Calculated properties

Q: What does PBEsol on HSE06 geometries give for chromium incorporated on the gallium sublattice (Cr_Ga) in GaN (charge +1, spin 1, about C3v symmetry, nucleus: Ga with 4 N at 1.94 to 1.95 Å, 5.52 Å from the atom with the most spin, mean of 3 alike) (remark: the sign means little, as η is near 1)?
A: The quadrupole coupling eQVzz/h of ⁶⁹Ga is 2.71 MHz.